Calculated properties

monoclinic Mg$_2$GeSiN$_4$ (P2$_1$) by DFT-LDA → calculated largest E$_g$ near the Fermi energy 3.649 eV, calculated HOMO-LUMO energy gap ΔE$_{HL}$ 3.649 eV
monoclinic Mg$_2$CdZnO$_4$ (Cm), neutral O monovacancy (VO) (site 2 of 8), 32-atom cell by GGA-PBE → calculated largest E$_g$ near the Fermi energy 1.045 eV, calculated HOMO-LUMO energy gap ΔE$_{HL}$ 1.045 eV
monoclinic Cd$_2$Zn$_2$SiGeS$_8$ (C2/m), Al substitutional on Ge (AlGe), 1 in 4 by GGA-PBEsol → calculated largest E$_g$ near the Fermi energy 0.230 eV, calculated HOMO-LUMO energy gap ΔE$_{HL}$ 0.000 eV
ZrS3 (P21/m), under +2% of biaxial strain in the (001) plane by DFT-LDA → calculated largest E$_g$ near the Fermi energy 1.102 eV, calculated HOMO-LUMO energy gap ΔE$_{HL}$ 1.102 eV; vs experimental value: unstrained ZrS3 (monoclinic, P21/m): optical gap = 2.17 eV (single crystal, optical transmission)